- Zn₃SiGe₂P₆ (C2, #5): r²SCAN electron effective mass 0.19 m_e
- PbZrF₆, (110)-oriented film, thickness ~9 Å, H replacing the outermost F atoms: WC electron affinity 3.12 eV
- Zr₆ZnSb₂ (P-62m, #189): r²SCAN ΔEf -0.62 eV per atom
- NiSn₂ (Pnma, #62): HSE theoretical band-gap energy 0.00 eV
- Na₂ZnGeO₄ (Pc, #7), neutral Na vacancy (site 2 of 2), 32-atom supercell, referenced to the pure elements: GGA-PBEsol formation energy E_f 4.40 eV
- CdBr2 (R-3m), sheet, 2 layers: HSE06+D3 electron effective mass 0.32 m_e
- ordered Ga₀.₇₅Al₀.₂₅P₀.₇₅Sb₀.₂₅ (R3m, #160): MACE-MPA-0 (machine-learned potential) lowest Γ-point phonon frequency excluding acoustic modes (imaginary reported as negative) 47.61 1/cm
- Sb₃Te₂ (R-3m, #166), neutral Sb vacancy (6-fold site), 65 atoms/cell: DFT-LDA density of states N(E) averaged over approximately EF ± 0.4 eV 0.592 states/eV per atom
- Zr₂Ti₂CrN₅ (I4/mmm, #139): MACE-MPA-0 (machine-learned potential) cell volume per atom 10.7 Å^3/atom
- ordered W₁.₅Mo₁.₅Ni (P4mm, #99), neutral W vacancy (next to 4 Mo, 4 Ni and 4 W), 32 atoms/cell: optB86b-vdW density of states N(E) averaged over approximately EF ± 0.4 eV 0.918 states/eV per atom
- TiTa₂Mo (Immm, #71), Zr on the Ta site, 1 of 18 replaced: r²SCAN lattice parameter along the a axis 3.257 Å, lattice parameter b 4.637 Å, c lattice constant 9.127 Å, mean dopant-site bond length (CN = 14) 3.040 Å, change in cell volume per atom 0.708 %
- Ta₃Mo₄(0001) surface (R-3m, #166), 13.0 Å thick: HSE (remark: doubtful: it includes the strain energy of another functional's geometry) surface formation energy 3.88 J/m^2